Computed values

[r²SCAN ΔSCF on HSE06 geometries] GaN capped with SiO2 on its polar surfaces, Ga atom (bonded to 2 N at 1.91 to 1.94 Å and 1 Ga at 2.47 Å; 2.5 Å from the defect's centre; 1.4 Å into the GaN from the interface at the Ga face (0001) of GaN) at an N vacancy with added F (charge 0; 0.2 Å into the GaN from the interface at the Ga face (0001) of GaN) in a stack (remark: atoms' shifts narrowly missed their lab check; one small model of the interface): core-level Ga 2p binding-energy shift (relative to the same atom without the defect) = -0.42 eV
[rev-vdW-DF2] low-cristobalite SiO2(101) (single-silanol coverage: 4.9 nm⁻²), band of the Hf-O stretch of OH bonded to Hf (mixed with the bend of OH bonded to Hf; the higher in wavenumber of 2 such; one mode per cell) at the reacting site before the step Hf-O-H* + HfCl4 → Hf-O-HfCl3* + HCl (earlier: HfCl4 binds at O-H and loses Cl as HCl, then H2O replaces the grafted group's Cl with OH, releasing HCl (three times)), 1.6 nm² surface cell: mean length of the stretching bonds = 1.998 Å